Rb2TlTb3S6 [C2/m] / r²SCAN / magnetic moment 1.50 μB/atom
Al₂CS [I-42d, #122] / TASK (remark: doubtful) / hole mass (harmonic mean over directions) 0.566 m_e
IrCuZn₆ [Pmm2, #25] / r²SCAN / density of states within about 0.2 eV of the Fermi level 0.281 states/eV per atom / shear modulus (Hill average) 52.42 GPa / Young's modulus (Hill average) 139.1 GPa / Poisson's ratio (Hill average) 0.327 / longitudinal speed of sound in a polycrystal 4.513 km/s / transverse speed of sound in a polycrystal 2.289 km/s
Ba₃SrFe₂Se₉ [P3m1, #156], at a pressure of 1.5 GPa / r²SCAN (remark: not the ground state) / density of states within about 0.4 eV of the Fermi level 0.481 states/eV per atom / largest spin moment on one atom 3.429 μB / spin polarisation near the Fermi level -0.26 %
Mg₂Cu₃ZnO₆ [Pm, #6] / r²SCAN+rVV10 / volume 9.7 Å³/atom
In₃AlP₂Sb₂ [P3m1, #156], -1% (10-10) biaxial strain / r²SCAN / lattice constant c 14.17 Å / density 4.933 g/cm³ / mean distance to the nearest neighbour 2.579 Å / shortest distance from In to its first shell of neighbours 2.550 Å / longest distance from In to its first shell of neighbours 2.816 Å / strain normal to the (10-10) plane 0.856 %
ScRu₂GeSi [I4mm, #107] / GGA-PBEsol / density 7.214 g/cm³ / mean distance to the nearest neighbour 2.487 Å / lattice constant a 4.119 Å / lattice constant c 9.438 Å / mean distance from the Sc site to its 18 nearest neighbours 3.183 Å
Pb₇Se₃Te₄ [R-3m, #166], R-3m chemical order, 43% hetero-pairs / r²SCAN / volume 32.5 Å³/atom